First-principles data

Task: estimate the PBEsol result for a 2D sheet of WSTe (remark: doubtful).
Answer: ionization potential 4.43 eV

Task: estimate the PBE+D3(BJ) result for Al₄Se₃Te₃ (P2/m, monoclinic) ((001) plane strained biaxially by +1.5%, remaining dimensions unchanged).
Answer: average nearest-neighbor distance 2.605 Å, shortest bond length from Te to its first coordination sphere 2.659 Å and longest Te bond length in the first coordination shell 2.891 Å

Task: estimate the PBEsol result for face-centered cubic Cu.
Answer: elastic tensor component C44 91.08 GPa, Poisson's ratio (Voigt–Reuss–Hill average) 0.342, polycrystalline longitudinal sound velocity 5.126 km/s, shear sound speed (polycrystalline) 2.515 km/s and Debye temperature Θ_D from the average sound velocity 372.9 K
In experiments on Cu (Fm-3m), the C44 is 75 GPa (cubic, single crystal, 298 K), the Poisson's ratio is 0.343 (A1 (fcc)), the longitudinal speed of sound is 4.66 km/s (ultrasonic), the transverse speed of sound is 2.25 km/s (torsion wave in bar) and the Debye temperature is 310 K (fcc, 298 K).

Task: estimate the PBE result for TiSiC₂ (Cm, monoclinic).
Answer: formation energy per atom -0.14 eV/atom

Task: estimate the PET-OMat-S (machine-learned potential) result for Ti₂Se₃Te (P3m1, trigonal) (remark: doubtful: it includes the strain energy of another functional's geometry).
Answer: formation energy per atom -0.89 eV/atom

Task: estimate the SCAN result for hexagonal LiZnSb (P63mc) (remark: doubtful: it includes the strain energy of another functional's geometry).
Answer: formation energy per atom -0.41 eV/atom

Q: What does r2SCAN give for Mn₃Na₂SbO₈ (P31c, trigonal)?
A: The theoretical lowest unoccupied minus highest occupied band energy on the Brillouin-zone sampling grid (can exceed the band gap, 0 if smaller than 0.1 eV) is 1.29 eV.

Task: estimate the PBE result for a 2D sheet of In₂ZnS₄ (+3% uniaxial strain along the shortest lattice vector).
Answer: strain energy 4.054 meV per atom and in-plane uniaxial stress (+ tensile, − compressive) 2.294 N/m